First-principles data

Mg2CdZnS4 [Cm]
functional: HSE06 hybrid DFT
remark: without LO-TO splitting
highest Γ-point phonon frequency: 358 1/cm

monoclinic ThCs2Rb2O4 [C2/m]
functional: HSE06 hybrid DFT
computed smallest direct gap: 3.135 eV

trigonal Zr3MoSTe7 [P3m1]
functional: rVV10
elastic modulus C33: 38.84 GPa
elastic modulus C44: 14.85 GPa
Hill-averaged Poisson ratio: 0.244

CuAu-ordered CuInS2 [P-4m2]
functional: DFT (PBEsol)
Voigt–Reuss–Hill shear modulus: 26.50 GPa
Young's modulus (Voigt–Reuss–Hill average): 71.29 GPa
elastic modulus C11: 124.4 GPa
elastic modulus C12: 41.57 GPa
elastic modulus C13: 65.08 GPa
elastic modulus C33: 97.31 GPa

dry ice (carbon dioxide), at a pressure of 2 GPa
functional: r2SCAN+D3(BJ)
computed smallest direct gap: 7.741 eV

rhombohedral Pd2LaMg [R-3m]
functional: MACE-MPA-0 (machine-learned potential)
remark: without LO-TO splitting
highest Γ-point phonon frequency: 261 1/cm

Nb2IrCo3 [R-3m]
functional: HSE06 hybrid DFT
softest optical mode frequency at q = 0 (negative if unstable): -119.6 1/cm

T′-lanthanum cuprate [I4/mmm], +2% isotropic strain within the (110) plane
functional: HISS
computed Eg: 0.00 eV